First-principles data

We ran r2SCAN on the Sc3AlN2 (20-21) surface (space group P63/mmc, hexagonal) and found that its surface energy is 1.50 J/m².

We ran r2SCAN on the W2Mo2C3 (141) surface (space group Pmn21, orthorhombic) and found that its surface energy is 3.27 J/m².

When the Zn23N16 (1-10) surface (space group P1, triclinic) is calculated with r2SCAN, the surface energy is 1.00 J/m².

When the (01-12) surface of CdPd7BrF15 (space group R3) is calculated with r2SCAN (remark: may be polar), the surface energy is 0.58 J/m².